DFT results

Task: estimate the r2SCAN+rVV10 result for Y₄InTe₃ [No. 65].
Answer: middle principal plasma frequency normalised by the highest 0.99, α_sol (flat surface) 58 %, luminous transmittance in daylight (10 nm film) 46 %, −Re(ε)/Im(ε) at a wavelength of 633 nm 0.00, R(633 nm) 37 % and reflectance difference between polarizations at 633 nm 4 points